Computed values

## RbUS2 in R-3m
r2SCAN+rVV10 results
site moments (U): 2.55 μB

## NiPt3 in P-6m2
r2SCAN results
site moments (Ni): 1.18 μB